When Sr$_{2}$NiMnO$_{6}$ [P$\bar{3}$m1, No. 164] is calculated with r2SCAN, the largest atomic moment is 2.44 μB, the magnetisation is 0.00 T and the lead of parallel spins over the best other order is -3 meV per magnetic atom.

When Na2Mn2P3O9N [P213] is calculated with r2SCAN+rVV10 (remark: the magnetic order is undecided), the largest atomic moment is 4.22 μB, the magnetisation is 0.00 T and the lead of parallel spins over the best other order is -13 meV per magnetic atom.

We ran r2SCAN+U+rVV10 on Cr$_{2}$VO$_{6}$ [P2$_{1}$, No. 4] and found that its largest atomic moment is 2.10 μB, its magnetisation is 0.67 T, its size of the spin polarisation at Fermi level is 100 % and its lead of parallel spins over the best other order is 14 meV per magnetic atom.

We ran r2SCAN on LiFeS$_{2}$ [I$\bar{4}$2d, No. 122] and found that its largest atomic moment is 3.44 μB, its magnetisation is 0.00 T and its lead of parallel spins over the best other order is -490 meV per magnetic atom.